Computed values

Ga₄Au₂Sr₃ [C2/m], (010)-oriented surface, 4.5 Å film | DFT (PBEsol) | DOS within ~0.2 eV of E_F: 0.473 states/eV per atom